DFT results

At the r2SCAN+U shifted to the HSE06 gap level, TaV₂MoO₆ in R3 shows a real part of the refractive index at 589 nm with the electric field perpendicular to c of 2.87 and a real part of the refractive index for E ∥ c at 589 nm of 2.89.
According to r2SCAN+rVV10 shifted to the HSE06 gap, CdGaAlSe₄ in I4̄ has a real part of the refractive index at 589 nm with the electric field perpendicular to c of 2.65 and a real part of the refractive index for E ∥ c at 589 nm of 2.64.
At the r2SCAN shifted to the HSE06 gap+SOC level, BaMgBiF in P4/nmm shows a real part of the refractive index at 589 nm with the electric field perpendicular to c of 3.56 and a real part of the refractive index for E ∥ c at 589 nm of 3.16.
At the r2SCAN shifted to the HSE06 gap level, Rb₂Pt(H₂O₂)(CN)₄ in C2/c shows a RI (589 nm, ⊥ bc plane) of 1.81, a refractive index for 589 nm light polarised parallel to the b-axis of 1.81 and a real part of the refractive index for E ∥ c at 589 nm of 2.07.
At the r2SCAN shifted to the HSE06 gap level, Ba₃Mn₃N₅ in P1̄ shows a refractive index (589 nm, 44° from c) of 3.37, an index of refraction at 589 nm along a principal axis tilted 41° from a of 3.24 and a principal refractive index at 589 nm (25° from b) of 4.06.
According to r2SCAN+U shifted to the HSE06 gap, CaMn6SiO12 in I41/acd has a real part of the refractive index at 589 nm with the electric field perpendicular to c of 2.40 and a real part of the refractive index for E ∥ c at 589 nm of 2.43.
According to r2SCAN shifted to the HSE06 gap, La₂PoO₂ in I4/mmm has a real part of the refractive index at 589 nm with the electric field perpendicular to c of 3.00 and a real part of the refractive index for E ∥ c at 589 nm of 2.64.
At the r2SCAN+rVV10 shifted to the HSE06 gap level, Rb₃Ca₂NpS₆ in C2/m shows a refractive index at 589 nm for light polarized nearly perpendicular to the ab plane of 2.22, an index of refraction at 589 nm along a principal axis tilted 4° from a of 2.37 and a refractive index for 589 nm light polarised parallel to the b-axis of 2.47.
According to r2SCAN shifted to the HSE06 gap, Hf2N2Se in Immm has a refractive index at 589 nm for light polarized along a of 3.11, a refractive index for 589 nm light polarised parallel to the b-axis of 2.68 and a real part of the refractive index for E ∥ c at 589 nm of 2.66.
According to r2SCAN shifted to the HSE06 gap, Sm₄HoN₅ in I4 has a real part of the refractive index at 589 nm with the electric field perpendicular to c of 2.81 and a real part of the refractive index for E ∥ c at 589 nm of 2.85.
According to r2SCAN+rVV10 shifted to the HSE06 gap, NaBeScTe₃ in Cmcm has a refractive index at 589 nm for light polarized along a of 3.61, a refractive index for 589 nm light polarised parallel to the b-axis of 3.05 and a real part of the refractive index for E ∥ c at 589 nm of 3.41.
According to r2SCAN shifted to the HSE06 gap, Gd₂Cu₂O₂SeS in P4mm has a real part of the refractive index at 589 nm with the electric field perpendicular to c of 2.80 and a real part of the refractive index for E ∥ c at 589 nm of 2.66.
According to r2SCAN shifted to the HSE06 gap, GaPaMoO6 in P42nm has a real part of the refractive index at 589 nm with the electric field perpendicular to c of 2.44 and a real part of the refractive index for E ∥ c at 589 nm of 2.46.
In experiments on NaAl(AsO4)F (C2/c), the refractive index is 1.673 (durangite, natural mineral). At the r2SCAN shifted to the HSE06 gap level, NaAl(AsO4)F in C2/c shows an index of refraction at 589 nm along a principal axis tilted 42° from a of 1.63, a refractive index (589 nm, 16° from c) of 1.65 and a refractive index for 589 nm light polarised parallel to the b-axis of 1.65.
According to r2SCAN+U+rVV10 shifted to the HSE06 gap, HgMnBr₃ in C2/m has a refractive index (589 nm, 26° from c) of 2.08, a refractive index for 589 nm light polarised parallel to the b-axis of 2.14 and an index of refraction at 589 nm along a principal axis tilted 20° from a of 2.58.
At the r2SCAN shifted to the HSE06 gap level, Cs₂PuF₆ in P3̄m1 shows a real part of the refractive index at 589 nm with the electric field perpendicular to c of 1.54 and a real part of the refractive index for E ∥ c at 589 nm of 1.51.